Simulation summary

Compound & System & Theory & Remark & E$_B$(O 1s) (adsorbate-free surface E$_{vac}$ = 0, calibrated to one experimental line) [eV] & O 1s CLS relative to the substrate component [eV] \\
\hline
α-cristobalite SiO2(101) with 4.9 single silanols per nm² & surface O atom (bonded to H and Si, and to Hf of the adsorbate; level with the adsorbate-free surface's top heavy atom) beside the adsorbed product of the step Hf-O-H* + ZrCl4 → Hf-O-ZrCl3* + HCl (earlier: HfCl4 binds at O-H and loses Cl as HCl, then H2O replaces the grafted group's Cl with OH, releasing HCl (three times)), coverage 0.61 per nm² & HSE06 ΔSCF on r²SCAN+rVV10 geometries & its lab check passed, but had no case like this; the product may have lower forms & 539.86 & 1.91 \\
bare monoclinic HfO2(-111) & surface O atom (bonded to 2 Hf, and to Hf of the adsorbate; 0.1 Å above the adsorbate-free surface's top heavy atom) beside intact adsorbed Hf(NEtMe)4, coverage 0.76 per nm² & PBEsol ΔSCF on r²SCAN+rVV10 geometries & its lab check passed, but had no case like this & 535.00 & -0.65 \\
pristine α-Al$_2$O$_3$(0001) & surface O atom (bonded to 5 Al; 2.1 Å below the adsorbate-free surface's top heavy atom; one of 3 alike) beside reacted SiMeCl3 (split into CH3Cl2Si (on Al and O) and Cl (on Al)), θ = 0.73 nm⁻² & PBEsol ΔSCF on r²SCAN+rVV10 geometries & its lab check passed, but had no case like this; other products may be lower & 536.05 & 0.59 \\